1. polar orthorhombic HfO2 with Ti substituting for 12.5% of the cations, biaxially strained (0%) (001) film, single Hf28Ti4O64 SQS, coherent polarization reversal by exchange of the polar and nonpolar spacer layers: HSE06 on r²SCAN+rVV10 geometries calculated bandgap (at the transition state) 4.72 eV
2. Sn-doped AlAs (F-43m, 6.25% of Al sites substituted, 1.4×10²¹ cm⁻³), periodically repeated neutral dopants, lattice constants fixed at the undoped r2SCAN values, no SOC: TASK on r²SCAN geometries (remark: not checked against measurements; its carriers are neither clearly free nor bound) magnetic moment per impurity atom 0.90 Bohr magnetons, local magnetic moment of Sn 0.15 Bohr magnetons, magnetic moment μ_NN on the neighbors of Sn 0.23 Bohr magnetons
3. amorphous GeSe2, reaction Ge-Se + HBr → Ge-Br + H-Se of one molecule with one Ge-Se bond, mean over 3 typical bonds: r²SCAN on r²SCAN+rVV10 geometries (remark: the same calculation in r2SCAN+rVV10 missed its lab check on reaction energies; a learned potential made the glass; at some sites the attacked bond doesn't fully break) ΔE_rxn (vs. free molecule + empty glass, negative = favourable) 0.68 eV
4. alpha-Al2O3 (R-3c), interstitial Pt, charge +1, spin 1/2, about C1 symmetry, nucleus: Al with 6 O at 1.84 to 2.01 Å, 4.0 Å from the atom with the most spin: DD-PBE0 on HSE06 geometries (remark: the isotropic part lacks core polarization) isotropic hyperfine parameter a for ²⁷Al 11.6 MHz, axial part b of the aluminum-27 hyperfine interaction (A∥ = A_iso + 2b) 1.34 MHz
5. Ti on W's site in free-standing monolayer WSe2 (2H) under 2% biaxial compression: dielectric-dependent range-separated hybrid r²SCAN (remark: such values missed their lab check) (2−/−) CTL above the VBM 1.90 eV, (2−/−) CTL below the CBM 0.76 eV, (-1/-2) transition level referenced to vacuum -3.80 eV
6. gas-phase ligand exchange Mo(CH2CHCH2)Cp(CO)2 + Al(C2H5)3 → Mo(C2H5)Cp(CO)2 + Al(CH2CHCH2)(C2H5)2: r²SCAN-D4//ωB97X-D3(BJ) (remark: not checked against measurements) ΔH‡ (298 K, singlet path, vs. separated reactants) 97.6 kJ mol⁻¹
7. (0001) slab in vacuum with 6 cation layers cleaved from bulk wurtzite AlN (space group P6_3mc), 2×2 cell, with 1 × (F⁻ added on the positive face and H⁺ added on the negative face) per 33 Å² cell, faces named by its polarization as cut: HSE06 on r²SCAN+rVV10 geometries (remark: not checked against measurements; the film left that phase as it relaxed, and what it became depends on the search; sensitive to the arrangement of H) E_vac at the face with positive polarisation charge referenced to E_vac at the face with negative polarisation charge 3.92 eV
8. anatase TiO2 (I41/amd) with Cl on 0.781% of the O sites (4.6×10²⁰ cm⁻³), periodic array of neutral dopants, at the undoped r2SCAN lattice, site symmetry m, no spin-orbit coupling: r²SCAN (remark: the same calculation in HSE06 missed its lab check; another form is close in energy, and other methods may prefer it) Fermi energy measured from the top of the valence band 2.804 eV, electron optical effective mass 0.800 m₀, ħω_p 0.888 eV
9. h-BN (P63/mmc), B on N's site, at the measured lattice, charge -1, spin 1/2, about C3v symmetry, nucleus: B with 3 N at 1.46 Å, 2.93 Å from the atom with the most spin, mean of 3 alike: r²SCAN on HSE06 geometries (remark: in a test radical the isotropic part was over 25% off the all-electron value) ¹¹B isotropic HFCC 0.87 MHz, axial part b of the boron-11 hyperfine tensor (where A∥ = a + 2b) 0.81 MHz
10. reaction [Y(NO3)(H2O)7]²⁺ ⇌ [Y(NO3)(OH)(H2O)5]⁺ + H2O + H⁺ in aqueous solution, ligand, in any protonation state: nitrate: ωB97M-V/C-PCM//B3LYP-D4 with no outer waters and a literature proton hydration energy (remark: the same calculation in ωB97M-V/SMD missed its lab check) negative base-10 logarithm of the acid dissociation constant at 25 °C 3.0
11. freestanding TiO2 thin film with (100) surfaces and 6 cation layers derived from the orthorhombic α-PbO2-type structure (Pbcn), orientation given for a 4.5 × 5.5 × 4.9 Å bulk cell, each surface carrying 1 adsorbed H2O per 27 Å²: r²SCAN+rVV10 (remark: not checked against measurements; these methods wrongly put other TiO2 phases below rutile) total energy minus the energies of bulk rutile (P42/mnm) and isolated H2O at 0 K 180.9 meV per cation, energy of the bulk counterpart above bulk rutile (P42/mnm) -26.6 meV per cation
12. amorphous In-Ga-Zn oxide (In:Ga:Zn = 10:1:1), O atom (bonded to 3 In at 2.02 to 2.11 Å), defect-free, quenched sample 5: r²SCAN with semicore states (remark: such values missed their lab check; a learned potential made the glass) ¹⁷O QCC (C_Q) 5.04 MHz
13. one H2 molecule on free-standing monolayer 1H-MoS2 with a hole of one ring (three Mo and three S columns): HSE06-D3(BJ) on r²SCAN+rVV10 geometries (remark: r2SCAN+rVV10 missed its lab check on the few such cases measured; the empty sheet may be in a higher spin state; the molecule can also react with the sheet) energy of the physisorbed state relative to the separated adsorbate and surface -0.070 eV
14. the reaction Al(CH3)I* → Al(CH3)* + I* on Al/Cu-terminated θ-CuAl2(101): rev-vdW-DF2 (remark: this method missed its lab check) activation energy (E_a) relative to the adsorbed reactant state 0.21 eV
15. Ru(10-10) at a terrace loading of 1.1 Cl/nm², etch step *RuO2 + *Cl → RuO2Cl(g) (the Ru is an adatom, and takes Cl from the terrace), simulation cell with a 0.92 nm² cross-section parallel to the surface: rev-vdW-DF2//r²SCAN+rVV10 (remark: not checked against measurements; its electronic state is in doubt; r2SCAN+rVV10's magnetism here may be an artefact) activation barrier 0.53 eV, E_a,rev (from the adsorbed products) 0.06 eV
16. θ-tantalum(III) nitride, P-vacancy pair (P_N–V_N), at the global minimum of its migration energy profile: GGA-PBEsol (remark: a rival form or path lies close; a doubtful electronic state; not checked against measurements) lowest principal value of the force dipole tensor (positive when it dilates the crystal) 22.4 eV, intermediate principal elastic dipole component (sign convention: positive = expansive) 22.4 eV, elastic dipole tensor, max. principal value (> 0 for expansion) 23.5 eV